Calculated properties

TaMn₄Rh (space group F4̄3m), vanadium at the manganese position, 1 of 16 replaced; HSE06 (remark: doubtful: the average over energy may be far from the value at the Fermi level itself, and can even change the other way); DOS within ~0.4 eV of E_F: 0.584 states/eV per atom
In₂GeSTe₂ (space group I4mm); rMS-RPBEl; DOS within ~0.4 eV of E_F: 0.392 states/eV per atom
Pt₉AuCu₂ (space group P4/mmm), neutral V(Au) defect, 48-atom host supercell; SOGGA; DOS within ~0.4 eV of E_F: 0.950 states/eV per atom
Ti₅VC₃N₃ (space group Pm), neutral v(C) defect (next to 5 Ti and 1 V), 24-atom host supercell; HSE06; DOS within ~0.4 eV of E_F: 0.333 states/eV per atom
Ca₃YAu₄ (space group Im3̄m), Na(Ca) defect, 1 of 12 replaced; vdW-DF3-opt1; DOS within ~0.4 eV of E_F: 0.620 states/eV per atom
Nb₄AlGeC₂ (space group P6̄m2), neutral Arᵢ defect, 32-atom host supercell; BEEF-vdW; DOS within ~0.4 eV of E_F: 0.451 states/eV per atom
Ti8C4O3 (space group C2/m); HSE06; DOS within ~0.4 eV of E_F: 0.305 states/eV per atom
Ag3CuZn12 (space group P4/mmm); r²SCAN; DOS within ~0.4 eV of E_F: 0.262 states/eV per atom
Sc₂SbTe (space group R3̄m), Mo(Sc) defect, 1 of 14 replaced; PBEsol; DOS within ~0.4 eV of E_F: 0.533 states/eV per atom
MoPt₂Si₃ (space group Pmc2₁), neutral V(Pt) defect (10-fold site), 24-atom host supercell; r²SCAN; DOS within ~0.4 eV of E_F: 0.250 states/eV per atom
WNi₅PtCu₅ (space group Cm); r²SCAN (remark: doubtful: the average over energy may be far from the value at the Fermi level itself, and can even change the other way); DOS within ~0.4 eV of E_F: 0.580 states/eV per atom
Ba₂Au₄AgGa₃ (space group P4̄m2), Li(Ga) defect (4-fold site), 1 of 12 replaced; PBEsol; DOS within ~0.4 eV of E_F: 0.481 states/eV per atom
Ru₄Al₃Ge₃ (space group Cmmm); r²SCAN; DOS within ~0.4 eV of E_F: 0.541 states/eV per atom; ΔE_mix vs. I4/mmm Ru₂Al₃ and I4/mmm Ru₂Ge₃: -25.07 meV/atom
Sr₂Cu₃O₅ (space group Cmmm); r²SCAN; DOS within ~0.4 eV of E_F: 0.258 states/eV per atom
In₄Ga₂N₅As (space group P1); PBEsol; DOS within ~0.4 eV of E_F: 0.084 states/eV per atom
Ni₂CuZn₅ (space group I4/mmm), Li(Cu) defect, 1 of 4 replaced; r²SCAN; DOS within ~0.4 eV of E_F: 0.377 states/eV per atom
Hf₄C₂SbTe (space group P6̄m2); PBEsol; DOS within ~0.4 eV of E_F: 0.329 states/eV per atom
Ni3ZnSi2 (space group P6/mmm), Al substituting for Ni, 1 in 18; r²SCAN; DOS within ~0.4 eV of E_F: 0.344 states/eV per atom
Co₂AlSi₂ (space group P3̄m1), Na(Si) defect, 8.33% Na substitution; LDA; DOS within ~0.4 eV of E_F: 0.475 states/eV per atom
TaW₄Mo (space group P3̄m1); r²SCAN+D3(BJ)+SOC; DOS within ~0.4 eV of E_F: 0.387 states/eV per atom
Sc₄CBiPb (space group Cmcm); HSE06; DOS within ~0.4 eV of E_F: 0.516 states/eV per atom; ΔE_mix vs. I4/mmm Sc₄CPb₂ and I4/mmm Sc₄CBi₂: -5.194 meV/atom
tantalum disilicide (space group P3₂12), Ga(Si) defect, 1 of 18 replaced; PBEsol; DOS within ~0.4 eV of E_F: 0.298 states/eV per atom
LaYSeS (space group R3m), Sc(Y) defect, 1 of 7 replaced; HSE06; DOS within ~0.4 eV of E_F: 0.352 states/eV per atom
SrMgHfPt₂ (space group I4̄m2), Pd(Pt) defect, 1 of 10 replaced; r²SCAN; DOS within ~0.4 eV of E_F: 0.627 states/eV per atom